Computed values

[DFT-r2SCAN] tetragonal Al1 Fe2 Mn1 (I4/mmm): enthalpy of formation = -0.1 eV per atom
[r2SCAN+rVV10] orthorhombic Se4 Ta3 (Pnnm): enthalpy of formation = -0.7 eV per atom
[r2SCAN+rVV10] monoclinic Au1 Mn1 Nb1 S4 (P2/m): enthalpy of formation = -0.8 eV per atom
[DFT-r2SCAN] Sc6Ge (P-31m): enthalpy of formation = -0.1 eV per atom
[DFT-r2SCAN] monoclinic Cu2 O4 Zn3 (Pc): enthalpy of formation = -1.2 eV per atom
[r2SCAN+rVV10] CoAl2Se4 (Pna21): enthalpy of formation = -0.8 eV per atom
[DFT-r2SCAN] cubic Co3 Ru4 Ta1 (Im-3m): enthalpy of formation = 0.0 eV per atom
[DFT-r2SCAN] FeCuC (C2/m): enthalpy of formation = 0.1 eV per atom
[r2SCAN+U] triclinic Ni2 O4 Sr1 (P-1): enthalpy of formation = -1.6 eV per atom
[r2SCAN+U+rVV10] orthorhombic Ga1 O5 Rh1 Se1 (P2_12_12_1), ISPIN = 1: enthalpy of formation = -1.3 eV per atom
[r2SCAN+rVV10] Ag2RhSiSe5 (I4/mmm): enthalpy of formation = -0.1 eV per atom
[r2SCAN+D4] ZnGaBiSe (P3m1): enthalpy of formation = -0.3 eV per atom
[r2SCAN+rVV10] CuCo2Se3 (P2/m): enthalpy of formation = -0.2 eV per atom
[DFT-r2SCAN] NaCaGd2Y3O5Br2Cl4 (Cm): enthalpy of formation = -3.0 eV per atom
[r2SCAN+rVV10] triclinic Ge1 Mn2 Se5 (P-1): enthalpy of formation = -0.5 eV per atom
[DFT-HSE06] trigonal Mg1 Se2 Zn1 (P3m1): enthalpy of formation = -1.1 eV per atom